Simulation summary

As1 B2 Sb1 in No. 160, under uniaxial strain of +3% in the [0001] direction, other dimensions fixed by PBE+D3 => electron effective mass 0.31 electron masses
Li2ZrN2 (lithium zirconium nitride) in No. 164, under biaxial strain of +0.8% in the (0001) plane by PBEsol => electron effective mass 0.75 electron masses
rocksalt strontium monosulfide in No. 225, +1.5% shear deformation between [001] and [110] by PBE+SOC (remark: doubtful) => electron effective mass 0.41 electron masses
T2-MgAl2C2, pressure: 8 GPa by PW91 => electron effective mass 0.36 electron masses
alpha-elemental boron in No. 166, (0001) plane strained biaxially by -3%, remaining dimensions unchanged by vdW-DF2 (remark: doubtful) => electron effective mass 0.96 electron masses; vs experiment: unstrained B (β-rhombohedral, R-3m): electron mass = 4.5 m_e
AlN (aluminium nitride) by r²SCAN+D3(BJ) => electron effective mass 0.31 electron masses
antifluorite Li2Se in Fm-3m, -0.8% uniaxial strain along [001] by PBEsol (remark: doubtful) => electron effective mass 0.37 electron masses
Al2 Ga1 N3 in No. 139, with the lattice vectors of Sc2GaN3 by PBEsol (remark: doubtful) => electron effective mass 0.35 electron masses
3C-carborundum in No. 216, ε_[110] = +2%, uniaxial by PBEsol (remark: doubtful: the result may have an error that comes from the set-up or the analysis) => electron effective mass 0.30 electron masses; vs experiment: unstrained SiC (zincblende, F-43m): electron mass = 0.31 m_e
Al1 Ba1 Ge1 H1 in No. 156, under biaxial strain of -2% in the (0001) plane by LDA (VWN) => electron effective mass 0.27 electron masses
Cd1 Te2 Zn1 in No. 160 by PBE+D3 => electron effective mass 0.08 electron masses
PbTiO3 in P4mm, at 8 GPa by PBEsol (remark: doubtful) => electron effective mass 0.67 electron masses